tetragonal Sr₂NiWO₆, (100) surface plane
functional: r2SCAN+U
specific surface energy: 1.16 J/m2

AgC6F5 in Cmcm
functional: HSE06 hybrid DFT
calculated VBM–CBM gap: 4.00 eV

Nb4CoSi in P4/mcc, compare: mixture
functional: PBEsol against the same mixture relaxed again
E(compound) − E(competing-phase mixture) in PBEsol: 28 meV per atom

wurtzite-stannite Ag₂HgSnS₄, H in an interstitial position
functional: the study of a defect (r2SCAN+rVV10, against HSE06's band edges)
E_form (mid-gap Fermi level, growth conditions favoring the defect): 0.81 eV

monoclinic Hf₃SnO₈ in P2, monoclinic
functional: r2SCAN, with faces that a learned potential relaxed and DFT didn't
formation energy of a 5 nm nanoparticle from MLIP-relaxed slabs (no DFT relaxation): -3.116 eV atom⁻¹

NiZn2 in P4/mmm
functional: r2SCAN meta-GGA
density: 7.19 g/cc
energy above the convex hull of competing phases: 33 meV per atom
energy of cohesion: 2.70 eV atom⁻¹
density of states at the Fermi energy: 0.33 per eV per atom

monoclinic Ag₈Cd₃AuGe₄Te₁₂Se₄ in Cm, monoclinic, (010) surface plane
functional: r2SCAN+rVV10
specific surface energy: 0.43 J/m2

orthorhombic CuSbSe in Pnma, orthorhombic, (100) surface plane
functional: r2SCAN meta-GGA
specific surface energy: 0.36 J/m2

tetragonal CaCu₂Ga₂ in P4/nmm, tetragonal
functional: r2SCAN meta-GGA
relative area of the {001} form in the equilibrium morphology: 0.8 %

tetragonal Zr₅Al₃ in I4/mcm, tetragonal, (411) surface plane
functional: r2SCAN meta-GGA
specific surface energy: 1.81 J/m2

trigonal La₃WSi₆O₁₈ in P3, trigonal
functional: HSE06 hybrid DFT
calculated VBM–CBM gap: 2.51 eV

orthorhombic KClO₄
functional: an optimally tuned hybrid (PBE-based)
calculated band gap indirectness (E_dir − E_g) from the optimally tuned hybrid: 0.04 eV
short-range HFX fraction α_SR (tuned): 45.7 %
Wannier function spread (tuning orbital): 2.64 Å²

LiMgZr in P-3m1
functional: r2SCAN meta-GGA
calculated VBM–CBM gap: 0.00 eV

AlB2-type TaB₂, (101̄1) surface plane
functional: r2SCAN meta-GGA
remark: on (10−11), O next to Ta, H to B and Ta
r2SCAN E_act for H₂O_ads dissociation: 0.73 eV
r2SCAN transition-state energy for H₂O dissociation: -0.05 eV
E_ads(dissociated H₂O, adjacent fragments, r2SCAN): -0.80 eV

monoclinic HgCd₂S₃ in Cc, monoclinic
functional: HSE06 hybrid DFT
ΔE_f: -0.60 eV atom⁻¹

tetragonal HfGeSe in P4/nmm, tetragonal, (001) surface plane
functional: r2SCAN meta-GGA
r2SCAN-calculated fluorine adsorption energy ΔE_F: -0.981 eV

tetragonal HfZr₂Ni₄Sb₄ in I4̄2m, tetragonal
functional: r2SCAN meta-GGA
total magnetic moment per atom: 0.00 μB/atom

triclinic Sr₇RhRu₈F₄₈ in P1, triclinic
functional: r2SCANh
remark: the magnetic order is undecided
total magnetic moment per atom: 0.11 μB/atom

monoclinic Zn₂SnSiN₄ in Pc, monoclinic
functional: r2SCAN+rVV10
density: 5.92 g/cc
energy above the convex hull of competing phases: 11 meV per atom
energy of cohesion: 4.43 eV atom⁻¹

η-W₄Ni₂C
functional: r2SCAN meta-GGA
K_0: 329 GPa

NaTl3Se4 in P4/mcc
functional: r2SCAN+rVV10
total magnetic moment per atom: 0.00 μB/atom

α-ThC₂
functional: r2SCAN meta-GGA
ΔE_f: -0.39 eV atom⁻¹
experiment: formation enthalpy -122.2 kJ/mol (monoclinic, 298 K)

cubic ZrRh₃B in Pm3̄m, cubic
functional: r2SCAN+rVV10
ΔE_f: -0.79 eV atom⁻¹

orthorhombic RuIn₂ in Fddd, orthorhombic
functional: r2SCAN meta-GGA
density: 10.00 g/cc
energy above the convex hull of competing phases: 187 meV per atom
energy of cohesion: 3.72 eV atom⁻¹
density of states at the Fermi energy: 0.05 per eV per atom